When the reaction HfCp(NMe2)3 → C11H22HfN3* + H* (by C-H scission; HfCp(NMe2)3 = (cyclopentadienyl)tris(dimethylamido)hafnium) at a full inhibitor layer of butyltrihydroxysilane (bound by Si(nBu)(OH)3 → SiC4H11O3* + ½ H2; 5.4 per nm²), less one molecule per cell, on clean W(110) (1.48 nm² cell, gas at 10 Pa) is calculated with transition-state theory on r²SCAN+rVV10 (remark: not checked against measurements; from a constrained structure, not a true saddle; the reference layer relaxed to a lower form; with estimated vibrations), the log10 of the pre-exponential factor for the reaction from the adsorbed state in s⁻¹ at 250 °C is 8.2 and the decadic logarithm of the rate coefficient in s⁻¹ for reaction out of the adsorbed state at 250 °C is -46.6.